Calculated properties

[PBEsol ΔSCF on r2SCAN+rVV10 geometries] non-crystalline SiO2 carrying 4.1 OH per nm² of surface, C atom (in C12H31MoN4; bonded to 3 H and N; one of 4 alike) of reacted Mo(NtBu)2(NMe2)2 (turned into C12H31MoN4 (with H from the slab, on O)), surface concentration Γ = 0.34 nm⁻² (remark: its lab check passed, but had no case like this; one small patch, and a learned potential made the glass; the surface is metastable, as it has a lower form; other products may be lower): carbon 1s ionisation energy referred to the adsorbate-free surface's vacuum level after calibration against a single measured line = 290.69 eV